Computed values

- Hf<sub>2</sub>NiGe (P2<sub>1</sub>/m, No. 11): DFT-r2SCAN shear modulus 78.2 GPa, Young's modulus 201 GPa, Poisson ratio 0.28, density 11.7 g/cm³, hydrostatic bulk modulus 152 GPa, universal anisotropy index 1.1